Calculated properties

r2SCAN+D3(BJ) gives HfZrSiGeO8 in Pm a mixing enthalpy with respect to Pm HfZrSi2O8 and Pm HfZrGe2O8 of 13.37 meV/atom.